Calculated properties

According to PBEsol+SOC, a neutral vacancy on the Ra sublattice (VRa) in Ra₂MnF₆ in P-3m1, no. 164 (27-atom supercell) has a net spin moment of the cell of 12.99 μB and a largest orbital moment on one atom, in size of 0.018 μB.